First-principles data

crystal, space group, system, method, lowest zone-center optical phonon frequency (negative if imaginary) [1/cm]
TiNbC2, "Pmm2, no. 25", -, PBEsol, 33.15
Zr4GeSi, I422, -3% biaxial strain in the (100) plane, PBEsol, 134.2
MgTlO6I, "P312, no. 149", under an applied pressure of 8 GPa, HSE06, 98.93
MoCl6, P-31m, at 1.5 GPa, PET-OMAD-S+D3(BJ) (machine-learned potential), 93.49